Calculated properties

Formula  System  Method  Remark  Thermodynamic charge-state transition energy (-1/-2) from the valence band top of In$_{0.5}$Ga$_{0.5}$As [eV]
indium vacancy near the interface of (110)-oriented In$_{0.5}$Ga$_{0.5}$As with Al$_{2}$O$_{3}$  2.6 Å into the In0.5Ga0.5As from interface 2, the lower (110) face of In0.5Ga0.5As against Al2O3, at a site bonded to 4 As  r²SCAN  one site in one model; one charge is only metastable; includes a wider rearrangement of the stack; the carrier is trapped on other atoms nearby; the defect moves or rebonds away from this site; not converged with the cell's size; an unsure charge correction; the same calculation in HSE06 missed its lab check  0.78